- transition state for gas-phase ligand exchange between RuH(O)F3 and BH3 to give RuH2(O)F2 and BH2F, on the singlet surface: ωB97X-D3(BJ) B-F distance (forming bond) 2.18 Å, B-F Mayer bond order (forming bond) 0.10
- transition state for gas-phase ligand exchange between WOF4 and BCl3 to give WOClF3 and BCl2F, step 1 of the 2-step path with 2S+1 = 1: ωB97X-D3(BJ) B-F distance (bond that the reaction forms) 1.78 Å, B-F Mayer bond order (bond that the reaction forms) 0.42